First-principles data

CH3C(CH3)OH on Mo(110) | rev-vdW-DF2 | nearest surface Mo distance from adsorbate C: 2.27 Å | nearest surface Mo distance from adsorbate O: 2.27 Å | intramolecular C–C bond length of the adsorbed species: 1.52 Å | d(C–O) in the adsorbate: 1.54 Å